Computed values

1. wurtzite AlN (P6$_3$mc), ε$_{biax}$ = +1.5% in the (0001) plane, all other strains zero: r2SCAN+D3(BJ) E$_{strain}$ 7.733 meV atom⁻¹, direction-averaged in-plane stress σ$_{ip}$ (positive for tension) 7.787 GPa
2. NiAs-type PtSn (P6$_3$/mmc), uniaxial [11-20] strain of -1%: WC (remark: doubtful: it includes the strain energy of another functional's geometry) E$_{strain}$ -0.470 meV atom⁻¹
3. rock-salt SnSb (Fm-3m), uniaxial [111] strain of +1%: MACE-MPA-0 (machine-learned potential) E$_{strain}$ 0.300 meV atom⁻¹, axial stress under uniaxial loading (tensile positive) 0.332 GPa
4. InP3O9 (Cc), +1.6% biaxial strain in the (001) plane: SevenNet-0 (machine-learned potential) E$_{strain}$ 2.350 meV atom⁻¹, direction-averaged in-plane stress σ$_{ip}$ (positive for tension) 1.675 GPa
5. rhombohedral ordered ZnS$_{0.5}$Se$_{0.5}$ (R3m), under uniaxial strain of +2.4% in the [0001] direction, other dimensions fixed: Stillinger-Weber (force field) E$_{strain}$ 5.653 meV atom⁻¹, axial stress under uniaxial loading (tensile positive) 3.487 GPa
6. monoclinic Ru$_4$Cu$_3$Al$_3$ (C2/m), ε$_{biax}$ = +3% in the (001) plane, all other strains zero: PET-OMAD-S (machine-learned potential) E$_{strain}$ 26.40 meV atom⁻¹, direction-averaged in-plane stress σ$_{ip}$ (positive for tension) 10.21 GPa
7. ZrTiS$_2$Se$_2$, 2D form, ε$_{xx}$ = +2%, other strain components zero, x ∥ shortest lattice vector: PET-OMat-S (machine-learned potential) E$_{strain}$ 2.991 meV atom⁻¹, in-plane uniaxial stress (+ tensile, − compressive) 1.253 N/m
8. trigonal Sn$_2$CSi (P3m1), under uniaxial strain of +2.4% in the [0001] direction, other dimensions fixed: PET-OMat-S (machine-learned potential) E$_{strain}$ 5.471 meV atom⁻¹, axial stress under uniaxial loading (tensile positive) 3.344 GPa
9. 1T-SnS$_2$, -1.6% (0001) biaxial strain: DFT (LDA) E$_{strain}$ 5.532 meV atom⁻¹, direction-averaged in-plane stress σ$_{ip}$ (positive for tension) -2.617 GPa
10. CsSnIBr2 (P4/mmm), +2% uniaxial strain along [110]: DFT-PBE E$_{strain}$ 1.045 meV atom⁻¹, axial stress under uniaxial loading (tensile positive) 0.390 GPa
11. t-Te, under uniaxial strain of +2.4% in the [1-100] direction, other dimensions fixed: DFT (LDA) E$_{strain}$ 3.106 meV atom⁻¹, axial stress under uniaxial loading (tensile positive) 1.225 GPa
12. monoclinic HfZrSn$_2$Se$_8$ (C2), -1% (010) biaxial strain: DFT-PBEsol E$_{strain}$ 0.323 meV atom⁻¹, direction-averaged in-plane stress σ$_{ip}$ (positive for tension) -0.113 GPa
13. cubic ZnTe (F-43m), +2% (001) biaxial strain: DFT-PBE E$_{strain}$ 4.095 meV atom⁻¹, direction-averaged in-plane stress σ$_{ip}$ (positive for tension) 1.137 GPa
14. Cd2STe (P3m1), -0.75% biaxial strain in the (0001) plane: SCAN E$_{strain}$ -0.266 meV atom⁻¹, direction-averaged in-plane stress σ$_{ip}$ (positive for tension) -0.724 GPa
15. WTe$_2$, 2D form, isotropic in-plane strain of -1%: Stillinger-Weber (force field) E$_{strain}$ 2.428 meV atom⁻¹, average in-plane stress (tensile positive) -1.075 N/m
16. orthorhombic Hf$_3$ZrCN$_3$ (Pmm2), -1% (001) biaxial strain: PET-MAD-S 1.6 (machine-learned potential) E$_{strain}$ 3.547 meV atom⁻¹, direction-averaged in-plane stress σ$_{ip}$ (positive for tension) -4.783 GPa
17. tetragonal Ba$_3$ZrTi$_2$O$_9$ (P4/mmm), ε$_{biax}$ = +3% in the (100) plane, all other strains zero: rigid-ion Morse (force field) E$_{strain}$ 26.96 meV atom⁻¹, direction-averaged in-plane stress σ$_{ip}$ (positive for tension) 9.781 GPa
18. hexagonal diamond Si (P6$_3$/mmc), +2.4% (0001) biaxial strain: SCC-DFTB (tight binding) E$_{strain}$ 15.89 meV atom⁻¹, direction-averaged in-plane stress σ$_{ip}$ (positive for tension) 5.035 GPa
19. rhombohedral Mg$_2$SnGeO$_6$ (R3), +1% (0001) biaxial strain: MACE-MPA-0 (machine-learned potential) E$_{strain}$ 2.490 meV atom⁻¹, direction-averaged in-plane stress σ$_{ip}$ (positive for tension) 3.624 GPa
20. rhombohedral MgInAlO$_4$ (R3m), uniaxial [1-100] strain of +1%: SevenNet-0 (machine-learned potential) E$_{strain}$ 0.534 meV atom⁻¹, axial stress under uniaxial loading (tensile positive) 1.490 GPa
21. trigonal AuCuSn$_2$ (P-3m1), under uniaxial strain of +1.5% in the [1-100] direction, other dimensions fixed: revPBE+D3(BJ) E$_{strain}$ 1.460 meV atom⁻¹, axial stress under uniaxial loading (tensile positive) 1.677 GPa
22. ilmenite-type MnSnO$_3$ (R-3), uniaxial [1-100] strain of -0.75%: rigid-ion Morse (force field) E$_{strain}$ 0.435 meV atom⁻¹, axial stress under uniaxial loading (tensile positive) -1.530 GPa
23. trigonal ordered Sc$_{0.5}$In$_{0.5}$N (P3m1), ε$_{biax}$ = -3% in the (0001) plane, all other strains zero: PET-OMAD-S (machine-learned potential) E$_{strain}$ 29.83 meV atom⁻¹, direction-averaged in-plane stress σ$_{ip}$ (positive for tension) -11.34 GPa
24. rhombohedral ordered Ge$_{0.2}$Si$_{0.8}$ (R3m), uniaxial [0001] strain of +3%: DFT-PBEsol E$_{strain}$ 9.673 meV atom⁻¹, axial stress under uniaxial loading (tensile positive) 5.002 GPa
25. orthorhombic Li$_5$PS$_4$Cl$_2$ (Amm2), +1% (001) biaxial strain: DFT-PBEsol E$_{strain}$ 0.672 meV atom⁻¹, direction-averaged in-plane stress σ$_{ip}$ (positive for tension) 0.648 GPa
26. SiC3 (R3m), -0.75% biaxial strain in the (0001) plane: SevenNet-0 (machine-learned potential) E$_{strain}$ 1.862 meV atom⁻¹, direction-averaged in-plane stress σ$_{ip}$ (positive for tension) -4.938 GPa
27. monoclinic SnGeSi$_2$O$_8$ (Pm), ε$_{biax}$ = +2% in the (010) plane, all other strains zero: SevenNet-0 (machine-learned potential) E$_{strain}$ 11.41 meV atom⁻¹, direction-averaged in-plane stress σ$_{ip}$ (positive for tension) 8.983 GPa
28. rhombohedral MgCd$_3$Hg$_3$Te$_7$ (R3m), -1% (0001) biaxial strain: PET-OMat-S (machine-learned potential) E$_{strain}$ 1.510 meV atom⁻¹, direction-averaged in-plane stress σ$_{ip}$ (positive for tension) -0.669 GPa
29. trigonal ordered Sn$_{0.2}$Si$_{0.8}$C (P3m1), ε$_{biax}$ = +1.5% in the (11-20) plane, all other strains zero: MACE-MPA-0+D3(BJ) (machine-learned potential) E$_{strain}$ 7.667 meV atom⁻¹, direction-averaged in-plane stress σ$_{ip}$ (positive for tension) 6.970 GPa
30. zinc-blende SiGe (F-43m), -1.6% biaxial strain in the (001) plane: GFN1-xTB (tight binding) E$_{strain}$ 4.422 meV atom⁻¹, direction-averaged in-plane stress σ$_{ip}$ (positive for tension) -1.942 GPa
31. Ti4Si3Ge (P2/m), -0.5% biaxial strain in the (001) plane: PET-OMat-S (machine-learned potential) E$_{strain}$ 0.369 meV atom⁻¹, direction-averaged in-plane stress σ$_{ip}$ (positive for tension) -0.792 GPa
32. tetragonal HfZr$_2$TiO$_8$ (I-4), +1% (001) biaxial strain: DFT-PBEsol E$_{strain}$ 3.343 meV atom⁻¹, direction-averaged in-plane stress σ$_{ip}$ (positive for tension) 5.101 GPa